Computed values

When AuNi₃N [Pm3̄m, no. 221] is calculated with r2SCAN, the net spin moment is 0.17 μB per atom.
We ran PBEsol on Pt₄ErLa [F4̄3m, no. 216] (remark: 4f moments left out) and found that its net spin moment is 0.00 μB per atom.
When Ga₄ZnCo₂Ge [Cmm2, no. 35] is calculated with r2SCAN+rVV10, the net spin moment is 0.00 μB per atom.
We ran r2SCAN+rVV10 on B₃ON₂F [P2₁2₁2₁, no. 19] and found that its net spin moment is 0.00 μB per atom.